Calculated properties

| formula | symmetry | case | method | result |
|---|---|---|---|---|
| Ir16 Ni1 Pt1 | No. 12 | - | SOGGA | calculated band gap 0.0 eV |
| In1 Si1 Te3 | - | isolated sheet | HSE | electron affinity 4.2 eV |
| Al3 Pt1 Ta2 | No. 166 | neutral nitrogen interstitial defect (N_i), 24-atom supercell | GGA-PBEsol | density of states within about 0.4 eV of the Fermi level 0.385 states/eV per atom |
| Au2 Ca4 Ge1 (0001) surface | No. 166 | thickness t = 16.5 Å | r²SCAN | surface energy 0.5 J/m² |